Simulation summary

| formula | space group | case | method | remark | result |
|---|---|---|---|---|---|
| reaction ZrCpCl3* + Al* → ZrCpCl2* + AlCl* on Al-terminated D023-ZrAl3(110) | - | - | RPBE//rev-vdW-DF2 | this method puts whole depositions too far uphill | Δ_rE for separately adsorbed species -0.41 eV |
| In-Ga-Zn oxide (amorphous, 3:2:1 metal atomic ratio) | - | O atom (bonded to 2 In and 1 Ga; 2.39 Å from the defect) at interstitial H (charge -1; as H on metal; nearest metals In at 1.8 Å, Ga at 1.9 Å, Ga at 2.3 Å, In at 2.6 Å and Ga at 3.7 Å) | r2SCAN | such values missed their lab check; a learned potential made the glass; usually not the lowest form at this charge; includes a lasting rearrangement of the glass | ¹⁷O quadrupole coupling C_Q (eQV_zz/h) 4.28 MHz; asymmetry parameter of the nuclear quadrupole interaction 0.41 |
| conversion of surface-bound HCOOH to surface-bound CHOH and one O adatom on Ru(10-15) with acac preadsorbed at an areal density of 1.8 nm⁻² | - | 1.69 nm² cell, acac: acetylacetonate | harmonic transition-state theory on optB88-vdW//rev-vdW-DF2 | the same calculation in rev-vdW-DF2 missed its lab check on clean surfaces' barriers; the barrier may be far too high, as the path may not begin at the reactant's lowest pose; the barrier may be too low, as DFT didn't follow the whole path | log10(k_f/s⁻¹) at 200 °C 4.3; log10(k_f/s⁻¹) at 300 °C 5.7; log10(k_f/s⁻¹) at 400 °C 6.8; common logarithm of the rate constant of the back reaction in s⁻¹ per site, at 300 °C and unit coverages -0.5 |
| cubic titanium(III) nitride | No. 225 | lanthanum substituting for titanium, rich limits set by the pure elements or spontaneous vacancies, ignoring other compounds | optB86b-vdW on r2SCAN geometries | not checked against measurements | solution energy of La under Ti-rich conditions, relative to bulk La 3.85 eV; solution energy of La under N-rich conditions, relative to bulk La 1.34 eV |
| ZB gallium monoarsenide | - | defect pair of gallium on the arsenic site and oxygen substituting for arsenic, charge 0, spin 1/2, about C1 symmetry, nucleus: Ga with 3 As at 2.44 to 2.49 Å and 1 Ga at 2.50 Å, 2.5 Å from the atom with the most spin | HSE06 | the isotropic part lacks core polarization | isotropic hf interaction constant a of ⁶⁹Ga 468 MHz; anisotropic part (A∥ − a_iso)/2 of the ⁶⁹Ga hyperfine interaction 60.0 MHz |
| (10-14) MnCl2 | - | reaction Mn* + 2 Cl* + Hacnac(g) → Mn vacancy + MnCl(acnac)(g) + HCl(g) (acnac = 4-iminopent-2-en-2-olate) at a top Mn atom (originally bonded to 5 Cl), 1.58 nm² cell | RPBE//r2SCAN+rVV10 | r2SCAN+rVV10 missed its lab check on which materials etch | ΔE_rxn per atom removed (overall reaction) 1.22 eV |
| clean TiO2-terminated tetragonal SrTiO3(001) surface after substitution of 2.5 O nm⁻² by 2 Br each | - | reaction O(surface) + 2 HBr(g) → 2 Br(surface) + H2O(g), 1.21 nm² cell | RPBE//r2SCAN+rVV10 | not checked against measurements; a rebuilt layer, which a real surface needn't reach | mean reaction energy between zero coverage and this coverage -1.39 eV; mean ΔE_rxn from 0.8 nm⁻² up to this coverage -1.28 eV |
| the reaction RhF6* → RhF5* + F* on Al/Rh-terminated RhAl(110) precovered with 4.0 C2H5 per nm² | - | 1.01 nm² cell | rev-vdW-DF2 | this method missed its lab check on clean surfaces' barriers; the layer rearranges into a higher form than its reference, and a lower one may exist; an adsorbed state may be short-lived; it may split as it lands | forward barrier E_a,fwd, referenced to the adsorbed reactant 0.00 eV |
| In-Ga-Zn oxide (amorphous, 1:3:6 metal atomic ratio) | - | O atom (bonded to 4 Zn at 1.95 to 2.02 Å), defect-free, quenched sample 5 | LAK on r2SCAN geometries | such values missed their lab check; a learned potential made the glass | ¹⁷O quadrupole coupling C_Q (eQV_zz/h) -0.93 MHz |
| the Si adatom on Ni/Si-terminated δ-Ni2Si(001) | - | ideal cut, lowest-energy termination | RPBE | the same calculation in r2SCAN missed its lab check on pure metals' adatoms; its lowest form is Ni vacancy plus Si adatom plus Ni adatom; this ideal face wouldn't be stable in equilibrium | E_m∥, migration barrier in the [010] direction 0.50 eV; E_f + E_m, diffusion ∥ [010], stoichiometric, 300 °C 1.22 eV; migration barrier along [010] relative to the lowest metastable state on the path 0.49 eV; TS energy along [010] relative to the unreconstructed defect 0.46 eV; migration barrier across [010] 0.68 eV; E_f + E_m, diffusion ⊥ [010], stoichiometric, 300 °C 1.41 eV |
| zircon (ZrSiO4) | - | defect pair of phosphorus substituting for silicon and a hydrogen interstitial, charge 0, atom: Zr with 8 O at 2.12 to 2.30 Å, 3.1 Å from the defect | HSE06 ΔSCF on r2SCAN geometries | such values missed their lab check, which had only other elements | binding-energy shift of the Zr 3d photoemission peak from its position in the defect-free material -0.30 eV |
| α-quartz SiO2(10-10) with 7.6 vicinal silanols per nm² | - | etch step (*O)3Si(OH) + H2O(g) → (*O)2Si(OH)2 + *OH (H2O breaking the Si-O back bond), 1.31 nm² cell | r2SCAN+rVV10 | - | ZPE correction to the activation energy from the adsorbed state -0.10 eV; ZPE(TS) − ZPE(separated reactants) 0.01 eV; ΔE_ZPE of adsorption into the pre-reaction state 0.11 eV; ZPE correction to the reaction energy (separated reactants → product) 0.08 eV |
| thermal atomic layer deposition of CoSi2 on the Co/Si-terminated (110) surface of CoSi2 by sequential exposure to Co(acac)2, SiH4 and H2 | - | doses: 10 Pa for 2 s then 100 Pa for 10 s then 100 Pa for 10 s, with 5 s purges, acac: acetylacetonate | a mean-field microkinetic model on r2SCAN+rVV10//rev-vdW-DF2 (worse than guessing on published processes) | this model missed its lab check; the model has no sink for the precursor's carbon, so any that stays limits growth; the precursor may be bound too weakly, as this method favours another spin; saturation is unsure, as dense layers rebuild the surface; no growth of CoSi2, with solid SiO2 favoured; that may be false, as this functional puts deposition too far uphill | net Co deposition per ALD cycle at 100 °C 0.00 atoms/nm²; net Si deposition per ALD cycle at 100 °C 0.00 atoms/nm²; net Co deposition per ALD cycle at 200 °C 0.00 atoms/nm²; net Si deposition per ALD cycle at 200 °C 0.00 atoms/nm²; net Co deposition per ALD cycle at 300 °C 0.00 atoms/nm²; net Si deposition per ALD cycle at 300 °C 0.00 atoms/nm² |
| SiH(NMe2)3 adsorbed on bare monoclinic HfO2(001) | - | coverage 0.95 per nm², intact | r2SCAN+rVV10 | not checked against measurements; the surface is metastable, as it has a lower form; at best metastable, as a reacted form is lower in r2SCAN+rVV10; a bond of the surface opens | energy of adsorption, negative when adsorption is favorable -2.54 eV |
| In-Ga-Zn oxide (amorphous, 2:3:1 metal atomic ratio) | - | O atom (bonded to 3 Ga; 2.48 Å from the defect) at an O vacancy holding two H (charge 0; as two H on metals; the missing O was bonded to 1 In and 2 Ga; nearest metals In at 1.9 Å, Ga at 2.0 Å, Ga at 2.5 Å, Ga at 3.2 Å and Ga at 3.6 Å) | r2SCAN | not checked against measurements; a learned potential made the glass; includes a lasting rearrangement of the glass; with the core hole its sign may differ | initial-state chemical shift of the O 1s binding energy from its mean in the defect-free film 0.16 eV; initial-state chemical shift of the O 1s XPS binding energy from the same atom's defect-free value -0.30 eV |
| initially adsorbate-free Al(111) slab with F added at an areal density of 7.3 nm⁻² | - | recoil ejection of AlF from the surface, kick along the outward normal to the group AlF as a whole with ligands that it shared with its neighbours, which has 7 Al-Al and 1 F-Al bonds to the surface and whose Al lies 4.69 Å below the highest atom, 0.83 nm² cell at 0 K, one trajectory after a recoil of 5.364 eV | r2SCAN molecular dynamics | - | outward normal displacement Δz of AlF at 126.13 fs 3.52 Å; outward normal displacement Δz of AlF at 168.63 fs 4.03 Å; outward normal displacement Δz of AlF at 224.2 fs 4.52 Å; outward normal displacement Δz of AlF at 289.58 fs 5.02 Å; outward normal displacement Δz of AlF at 358.23 fs 5.51 Å |
| monoclinic CuAl | No. 12 | N at a vacancy of Cu near Cu on Al's site, replacing one 2d Al atom, cell with β = 125° | r2SCAN + defect scattering theory | not checked against measurements; probably only metastable against splitting into two defects | direction-averaged residual resistivity per atomic percent in the dilute limit 25.8 μΩ cm per at.%; Δρ_0,a/c in the dilute limit 34.1 μΩ cm per at.%; specific residual resistivity along the b axis (dilute limit) 19.8 μΩ cm per at.%; specific residual resistivity along the c axis (dilute limit) 22.1 μΩ cm per at.% |
| cubic wolfram | No. 229 | surface step with line direction [010] on the (100) plane, unreconstructed, one layer high, from the vicinal (701) surface with terraces 11.1 Å wide, mean over the W atoms with 9 neighbours within 3.28 Å | PBEsol | - | displacement Δz from the ideal bulk site along the outward normal of the vicinal surface -0.17 Å; average relative bond-length change Δd/d_bulk -2.1 %; centroid of the occupied d-projected DOS with respect to E_F -2.06 eV |
| pristine MgO(100) | - | ordered monolayer of the phosphonic acid C8H19O3P (R-PO(OH)2 → RPO3H* + H*, R = octyl, H* on a surface anion) | BEEF-vdW on rev-vdW-DF2 geometries | this kind of calculation missed its lab check; at one density or more, protons moved, so the layer isn't quite the equation's product; at one density or more, the molecules pull a cation off the surface, and may etch it | energetically most favorable coverage on a per-molecule basis (out of 3.25, 3.79 and 4.55) 4.55 molecules/nm² |
| uncovered (100) face of Si0.5Ge0.5, reconstructed into asymmetric dimers with primitive (2×2) periodicity | - | surface Si atom (bonded to Si and Ge, and to 2 O of the adsorbate; 0.4 Å below the adsorbate-free surface's top heavy atom) beside reacted H2O2 (split into OH (on Ge and Si) and OH (on Si)), coverage 0.82 per nm² | PBEsol ΔSCF on r2SCAN+rVV10 geometries | one random arrangement of the alloy; other products may be lower | Si 2p3/2 core ionization energy (relative to the vacuum level of the surface with no adsorbate, calibrated using one experimental peak) 105.93 eV; Si 2p3/2 CLS relative to the substrate component 1.64 eV |
| PtSi | Pnma | free-standing 1.17 nm diameter [100] nanowire, 40 atoms per repeat, as Pt20Si20 | r2SCAN | partly reconstructed from the ideal cut | density of states at the Fermi level 0.356 states/(eV atom) |
| AlN (10-10) face with all top aluminum sites singly occupied by OH and all top nitrogen sites singly occupied by hydrogen | - | Cl atom (bonded to Ti; one of 4 alike) of intact adsorbed TiCl4, coverage 1.08 per nm² | r2SCAN on r2SCAN+rVV10 geometries | the surface is metastable, as it has a lower form | ground-state QTAIM charge of Cl -0.60 e; final-state partial charge on Cl from Bader analysis, including the charge of the core hole 0.05 e; Bader electrons gained by the adsorbate upon core-hole creation (overestimates the charge transfer) 0.13; range (max − min) of Cl 2p3/2 shifts over like atoms in the initial-state approximation 0.30 eV |
| C-doped GaP (F-43m, 7.7×10²⁰ cm⁻³, 3.12% of P sites substituted) | - | periodic array of neutral dopants, at the undoped r2SCAN lattice, no spin-orbit coupling | r2SCAN | the same calculation in HSE06 missed its lab check | hole optical mass 0.467 m₀; unscreened Drude plasma energy 1.51 eV |
| monoclinic zirconium(IV) oxide | No. 14 | defect pair of chlorine substituting for oxygen and fluorine substituting for oxygen, charge +1, spin 1/2, on the O site with 3 Zr at a mean 2.09 Å and the O site with 3 Zr at a mean 2.09 Å, about C1 symmetry, nucleus: O with 4 Zr at 2.14 to 2.27 Å, 2.17 Å from the atom with the most spin | HSE06 | - | ¹⁷O HFC principal value A_ii (lowest in magnitude) -3.78 MHz; ¹⁷O A-tensor eigenvalue of intermediate magnitude 4.96 MHz; oxygen-17 hyperfine interaction tensor eigenvalue farthest from zero 6.88 MHz; core contribution to the ¹⁷O Fermi contact term 0.91 MHz |